DFT results

Compound; Symmetry; Functional; Remark; Result
WC-type molybdenum monophosphide; -; DFT (PBEsol); -; electrical resistivity at 300 K 10.1 μΩ cm
(102)-oriented BaNd₂ZnS₅ surface; I4/mcm, #140; r2SCAN meta-GGA; 4f levels left out; ionization energy 5.19 eV